Computed values

Sc2TeSe (space group R-3m, no. 166)
functional: PBEsol+SOC
remark: doubtful: it includes the strain energy of another functional's geometry
total energy with respect to the P63/mmc structure: 65.54 meV per atom

Rh3Sn (space group Pm-3m, no. 221)
functional: PBEsol
total energy with respect to the P63/mmc structure: 23.85 meV per atom
ν_H: 0.361
longitudinal sound velocity v_l (polycrystalline): 5.230 km/s
transverse sound velocity v_t of the polycrystalline aggregate: 2.440 km/s
Debye temperature derived from elastic moduli: 332.5 K